First-principles data

Formula & Space group & Case & Theory & Remark & Result \\
\hline
orthorhombic Mo₃TaCN & Imm2 & - & PBEsol & - & calculated VBM–CBM gap 0.00 eV \\
hexagonal Al₄MgSr & P6/mmm & - & HISS & - & calculated VBM–CBM gap 0.00 eV \\
orthorhombic CuYBaSe₃ & Cmcm & - & r2SCAN & - & calculated VBM–CBM gap 1.24 eV \\
tetragonal RuCo₂Si₂ & I4/mmm & +1% (001) biaxial strain & LDA & - & density of states within about 0.2 eV of the Fermi energy 1.311 states/eV per atom \\
trigonal In₃Ag₂ & P3̄m1 & - & HSEsol & - & density of states within about 0.2 eV of the Fermi energy 0.323 states/eV per atom \\
cubic ordered Ba₀.₅Sr₀.₅GeO₃ & Fm3̄m & - & r2SCAN & - & CBM effective mass 0.12 m_0 \\
triclinic AuLu₃O₆ & P1̄ & - & HSE06 & - & calculated Eg (direct) 3.731 eV \\
rhombohedral ScK₂RbCl₆ & R3̄ & [112̄0] axis strained uniaxially by +1.5% & HSE06+BSE & - & binding energy of the first direct exciton 2.332 eV; lowest dipole-allowed exciton energy 3.965 eV; BSE refractive index at 589 nm 1.746 \\
orthorhombic AlVNb₂N₂ & Imm2 & - & PBEsol & doubtful: the average over energy may be far from the value at the Fermi level itself, and can even change the other way & density of states within about 0.2 eV of the Fermi energy 0.633 states/eV per atom \\
Mg6Ir2Au & P-3m1 & - & LDA & - & calculated VBM–CBM gap 0.00 eV \\
rhombohedral AlInO₃ & R3m & - & LDA & - & CBM effective mass 0.27 m_0 \\
monoclinic AlInBeTe₂Se₂ & C2 & - & MACE-MPA-0 (machine-learned potential) & - & B0 40 GPa \\